wurtzite AlN (space group P63mc), interstitial Pd; r2SCAN meta-GGA; Bader charge of the Pd atom in charge state +4 0.67 e; Bader charge of the Pd atom in charge state +3 0.44 e; Bader charge of the Pd atom in charge state +2 0.22 e; Bader charge of the Pd atom in charge state +1 -0.11 e; Bader charge of the Pd atom in charge state 0 -0.54 e; Bader charge of the Pd atom in charge state -2 -0.76 e